Calculated properties

1. RbK4Np3O12 in I4/mmm, Mössbauer hyperfine parameters of 237Np: r2SCAN average isomer shift relative to NpAl2 -64 mm/s
2. C20H14N4O4 in P-1: r2SCAN+rVV10 shear elastic modulus 4.8 GPa, elastic modulus 13.0 GPa, ν 0.35, volumetric mass density 1.51 g/cm^3, B 12.2 GPa, universal anisotropy index A^U 5.1
3. La3Ni2Si3 in Cmcm: r2SCAN absorptive part of the interband relative permittivity at 3 eV 12, absorptive part of the interband relative permittivity at 5 eV 9.6
4. La4AlSbN in Cmcm: r2SCAN+rVV10 V/N 29.2 A^3/atom
5. Ba2YCoO5 in P21/c: r2SCAN+U hole effective mass along the b axis 6.1 m_0, mh* (2° from a) 17 m_0, valence-band hole effective mass at an angle of 2° to the reciprocal axis c* 40 m_0
6. Cu8Al2Si in C2/m: r2SCAN Cu 3d orbital occupancy per atom 9.7, occupied Cu 3d band center relative to the Fermi level -3.67 eV, Al 3p orbital occupancy per atom 2.7, occupied Al 3p band center relative to the Fermi level -4.33 eV, Si 3p orbital occupancy per atom 3.4, occupied Si 3p band center relative to the Fermi level -4.45 eV
7. TiTaAuC in R3m: r2SCAN absorptive part of the interband relative permittivity at 0.5 eV 77, absorptive part of the interband relative permittivity at 0.75 eV 81, absorptive part of the interband relative permittivity at 1 eV 50, absorptive part of the interband relative permittivity at 1.25 eV 40, absorptive part of the interband relative permittivity at 1.5 eV 29, absorptive part of the interband relative permittivity at 2 eV 20
8. YScZr in C2/m: r2SCAN worst-axis resistivity scaling figure of merit ρ0 × λ 33.0 ×10⁻¹⁶ Ω m²
9. Hf2Pd3Cu2 in C2/m: r2SCAN position of the reflectivity dip 510 nm, dip reflectance 45 %
10. Ag2FeGeS4 in I-42m: r2SCAN Neel temperature 13 K, mean-field ordering temperature 30 K, asymptotic Curie temperature -55 K
11. CoNiAs2 in P-3m1: r2SCAN logarithmic volume derivative of the magnetic moment 15.7, B 151 GPa
12. Ca2Au4InGe3 in P-4m2: r2SCAN N(EF) including spin-orbit coupling 0.36 per eV per atom